First-principles data

Q: What does r²SCAN with a full core hole give for an O atom (neighbours Zn at 2.02 Å (which has 4 O), In at 2.10 Å (5 O), In at 2.14 Å (4 O), In at 2.19 Å (6 O)) in amorphous indium zinc oxide with an atomic In:Zn ratio of 2:1 (sample 6, generated by quenching, no defect introduced, smeared by 1 eV, energy axis anchored to the peak position measured for ZnO) (remark: such values missed their lab check; a learned potential made the glass)?
A: The onset of the O K-edge absorption (where the cross-section reaches 0.25 Mb) is 532.05 eV, the centroid of the O K-edge absorption (over 528 to 548 eV) is 538.18 eV, the peak energy of the O K-edge absorption (1st of 3 peaks) is 533.9 eV, the peak energy of the O K-edge absorption (2nd of 3 peaks) is 536.7 eV and the peak energy of the O K-edge absorption (3rd of 3 peaks) is 538.2 eV.

Q: What does LAK with a full core hole on r²SCAN geometries give for an O atom (neighbours Ga at 1.85 Å (which has 4 O), Zn at 1.92 Å (4 O), In at 2.06 Å (4 O); 3.03 Å from the defect) at an O vacancy (charge 0; the missing O was bonded to 1 In, 1 Ga and 1 Zn; nearest metals Ga at 1.7 Å, Zn at 1.7 Å, In at 2.9 Å, Ga at 3.1 Å and Ga at 3.2 Å) in amorphous In-Ga-Zn oxide (In:Ga:Zn = 1:2:1) (1 eV broadening, energy scale calibrated to ZnO's measured peak) (remark: such values missed their lab check; a learned potential made the glass; includes a lasting rearrangement of the glass)?
A: The onset of the O K-edge absorption (where the cross-section reaches 0.25 Mb) is 531.72 eV, the centroid of the O K-edge absorption (over 528 to 548 eV) is 538.42 eV, the peak energy of the O K-edge absorption (1st of 4 peaks) is 534.6 eV, the peak energy of the O K-edge absorption (2nd of 4 peaks) is 536.9 eV, the peak energy of the O K-edge absorption (3rd of 4 peaks) is 539.2 eV and the peak energy of the O K-edge absorption (4th of 4 peaks) is 544.9 eV.

Task: estimate the LAK with a full core hole on r²SCAN geometries result for an O atom (neighbours Ga at 1.81 Å (which has 4 O), In at 2.08 Å (5 O), In at 2.26 Å (5 O); 2.54 Å from the defect) at an O vacancy (charge 0; the missing O was bonded to 2 In and 1 Ga; nearest metals Ga at 1.5 Å, In at 1.8 Å, In at 2.3 Å, Ga at 3.4 Å and Ga at 3.4 Å) in amorphous indium gallium oxide with an atomic In:Ga ratio of 1:2 (spectral broadening 1 eV, measured ZnO peak used as the energy calibration standard) (remark: such values missed their lab check; a learned potential made the glass).
Answer: onset of the O K-edge absorption (where the cross-section reaches 0.25 Mb) 530.86 eV, centroid of the O K-edge absorption (over 528 to 548 eV) 538.12 eV, peak energy of the O K-edge absorption (1st of 3 peaks) 534.1 eV, peak energy of the O K-edge absorption (2nd of 3 peaks) 536.5 eV and peak energy of the O K-edge absorption (3rd of 3 peaks) 540.1 eV

Task: estimate the LAK with a full core hole on r²SCAN geometries result for an O atom (of a hydroxyl; neighbours Zn at 1.99 Å (which has 4 O), Zn at 2.13 Å (4 O), Zn at 2.16 Å (5 O); H at 0.987 Å; 0.99 Å from the defect) at interstitial H (charge +1; as a hydroxyl; nearest metals Zn at 2.3 Å, Zn at 2.5 Å, Zn at 2.5 Å, Zn at 2.6 Å and Ga at 2.8 Å) in In-Ga-Zn oxide (amorphous, 2:1:3 metal atomic ratio) (spectral broadening 1 eV, measured ZnO peak used as the energy calibration standard) (remark: such values missed their lab check; a learned potential made the glass).
Answer: onset of the O K-edge absorption (where the cross-section reaches 0.25 Mb) 533.68 eV, centroid of the O K-edge absorption (over 528 to 548 eV) 539.19 eV, peak energy of the O K-edge absorption (1st of 2 peaks) 536.0 eV and peak energy of the O K-edge absorption (2nd of 2 peaks) 539.2 eV

Task: estimate the LAK with a full core hole on r²SCAN geometries result for an O atom (neighbours Ga at 1.93 Å (which has 3 O), In at 2.06 Å (5 O), In at 2.08 Å (4 O); 2.99 Å from the defect) at an O vacancy (charge 0; the missing O was bonded to 1 In, 1 Ga and 1 Zn; nearest metals Ga at 1.7 Å, Zn at 1.8 Å, Zn at 2.6 Å, In at 2.9 Å and Ga at 3.7 Å) in amorphous In-Ga-Zn oxide (In:Ga:Zn = 2:1:2) (1 eV broadening, energy scale calibrated to ZnO's measured peak) (remark: such values missed their lab check; a learned potential made the glass).
Answer: onset of the O K-edge absorption (where the cross-section reaches 0.25 Mb) 531.06 eV, centroid of the O K-edge absorption (over 528 to 548 eV) 538.23 eV, peak energy of the O K-edge absorption (1st of 2 peaks) 534.5 eV and peak energy of the O K-edge absorption (2nd of 2 peaks) 539.0 eV

Task: estimate the r²SCAN with a full core hole result for an O atom (of a hydroxyl; neighbours Zn at 1.97 Å (which has 4 O), Zn at 2.08 Å (5 O), Zn at 2.21 Å (5 O); H at 0.976 Å; 0.98 Å from the defect) at interstitial H (charge +1; as a hydroxyl; nearest metals Zn at 2.4 Å, Zn at 2.5 Å, Zn at 2.5 Å, Zn at 2.7 Å and In at 3.2 Å) in In-Ga-Zn oxide (amorphous, 1:1:4 metal atomic ratio) (spectral broadening 1 eV, measured ZnO peak used as the energy calibration standard) (remark: such values missed their lab check; a learned potential made the glass).
Answer: onset of the O K-edge absorption (where the cross-section reaches 0.25 Mb) 533.57 eV, centroid of the O K-edge absorption (over 528 to 548 eV) 539.11 eV, peak energy of the O K-edge absorption (1st of 2 peaks) 536.5 eV and peak energy of the O K-edge absorption (2nd of 2 peaks) 540.2 eV

Task: estimate the LAK with a full core hole on r²SCAN geometries result for an O atom (neighbours Zn at 1.92 Å (which has 4 O), Zn at 2.00 Å (4 O), In at 2.21 Å (5 O), In at 2.23 Å (6 O)) in amorphous InGaZnO4 of low density (5.24 g/cm³) (defect-free, quenched sample 5, 1 eV broadening, energy scale calibrated to ZnO's measured peak) (remark: such values missed their lab check; a learned potential made the glass).
Answer: onset of the O K-edge absorption (where the cross-section reaches 0.25 Mb) 532.17 eV, centroid of the O K-edge absorption (over 528 to 548 eV) 538.48 eV, peak energy of the O K-edge absorption (1st of 2 peaks) 533.9 eV and peak energy of the O K-edge absorption (2nd of 2 peaks) 538.7 eV

Task: estimate the LAK with a full core hole on r²SCAN geometries result for an O atom (neighbours Ga at 1.82 Å (which has 5 O), Ga at 1.92 Å (5 O), Ga at 1.98 Å (5 O); 2.2 Å from the defect) at an O vacancy (charge 0; the missing O was bonded to 3 Ga; nearest metals Ga at 1.4 Å, Ga at 1.5 Å, Ga at 2.8 Å, Ga at 3.2 Å and Ga at 3.3 Å) in glassy Ga2O3 (spectral broadening 1 eV, measured ZnO peak used as the energy calibration standard) (remark: such values missed their lab check; a learned potential made the glass).
Answer: onset of the O K-edge absorption (where the cross-section reaches 0.25 Mb) 533.01 eV, centroid of the O K-edge absorption (over 528 to 548 eV) 538.98 eV, peak energy of the O K-edge absorption (1st of 3 peaks) 534.9 eV, peak energy of the O K-edge absorption (2nd of 3 peaks) 538.6 eV and peak energy of the O K-edge absorption (3rd of 3 peaks) 540.9 eV

Task: estimate the LAK with a full core hole on r²SCAN geometries result for an O atom (neighbours In at 2.09 Å (which has 5 O), In at 2.09 Å (6 O), In at 2.11 Å (6 O)) in amorphous indium zinc oxide with an atomic In:Zn ratio of 5:1 (sample 6, generated by quenching, no defect introduced, smeared by 1 eV, energy axis anchored to the peak position measured for ZnO) (remark: such values missed their lab check; a learned potential made the glass).
Answer: onset of the O K-edge absorption (where the cross-section reaches 0.25 Mb) 531.48 eV, centroid of the O K-edge absorption (over 528 to 548 eV) 538.44 eV, peak energy of the O K-edge absorption (1st of 3 peaks) 533.3 eV, peak energy of the O K-edge absorption (2nd of 3 peaks) 537.1 eV and peak energy of the O K-edge absorption (3rd of 3 peaks) 546.6 eV

Task: estimate the LAK with a full core hole on r²SCAN geometries result for an O atom (neighbours Ga at 1.89 Å (which has 4 O), In at 2.25 Å (6 O), In at 2.26 Å (6 O), In at 2.36 Å (6 O)) in amorphous indium gallium oxide with an atomic In:Ga ratio of 2:1 (sample 8, generated by quenching, no defect introduced, smeared by 1 eV, energy axis anchored to the peak position measured for ZnO) (remark: such values missed their lab check; a learned potential made the glass).
Answer: onset of the O K-edge absorption (where the cross-section reaches 0.25 Mb) 532.24 eV, centroid of the O K-edge absorption (over 528 to 548 eV) 537.81 eV, peak energy of the O K-edge absorption (1st of 3 peaks) 534.0 eV, peak energy of the O K-edge absorption (2nd of 3 peaks) 536.5 eV and peak energy of the O K-edge absorption (3rd of 3 peaks) 538.1 eV

Q: What does r²SCAN with a full core hole give for an O atom (neighbours In at 2.07 Å (which has 5 O), In at 2.08 Å (5 O), In at 2.17 Å (6 O); 2.62 Å from the defect) at an O vacancy (charge 0; the missing O was bonded to 3 In and 1 Zn; nearest metals In at 2.1 Å, In at 2.1 Å, Zn at 2.6 Å, In at 2.9 Å and Zn at 3.7 Å) in amorphous In-Ga-Zn oxide (In:Ga:Zn = 10:1:1) (1 eV broadening, energy scale calibrated to ZnO's measured peak) (remark: such values missed their lab check; a learned potential made the glass)?
A: The onset of the O K-edge absorption (where the cross-section reaches 0.25 Mb) is 531.11 eV, the centroid of the O K-edge absorption (over 528 to 548 eV) is 538.17 eV, the peak energy of the O K-edge absorption (1st of 2 peaks) is 533.0 eV and the peak energy of the O K-edge absorption (2nd of 2 peaks) is 538.4 eV.

Task: estimate the r²SCAN with half a core hole result for an O atom (neighbours Ga at 1.82 Å (which has 4 O), Zn at 1.91 Å (4 O), Zn at 1.97 Å (4 O)) in amorphous gallium zinc oxide with an atomic Ga:Zn ratio of 1:2 (sample 6, generated by quenching, no defect introduced, smeared by 1 eV, energy axis anchored to the peak position measured for ZnO) (remark: such values missed their lab check; a learned potential made the glass).
Answer: onset of the O K-edge absorption (where the cross-section reaches 0.25 Mb) 532.36 eV, centroid of the O K-edge absorption (over 528 to 548 eV) 538.91 eV, peak energy of the O K-edge absorption (1st of 2 peaks) 536.9 eV and peak energy of the O K-edge absorption (2nd of 2 peaks) 541.3 eV